Calculated properties

ordered AlP<sub>0.5</sub>As<sub>0.5</sub> in P-4m2, at a pressure of 1 GPa
functional: HSE06 hybrid DFT
calculated band gap: 1.9 eV

Nb<sub>2</sub>CoSi<sub>2</sub> in Immm
functional: HSE06 hybrid DFT
lowest q = 0 optical phonon frequency ν<sub>opt</sub> (minus sign if imaginary): 122.4 1/cm

ordered Sc<sub>0.5</sub>Ga<sub>0.5</sub>N in P2/m, (100) in-plane biaxial strain of +1.2%
functional: r2SCAN meta-GGA
lowest q = 0 optical phonon frequency ν<sub>opt</sub> (minus sign if imaginary): -56.76 1/cm

Y<sub>2</sub>SbTe in P4/mmm
functional: PET-OMAD-S (machine-learned potential)
lowest q = 0 optical phonon frequency ν<sub>opt</sub> (minus sign if imaginary): 50.92 1/cm